Computed values

Calculations on ordered InAl0.5Ga0.5O3 (space group Cm) with PBE0@PBE yield a calculated bandgap of 4.5 eV.
Calculations on Co2PtNi (space group Pmmm) with LAK yield a calculated bandgap of 0.0 eV.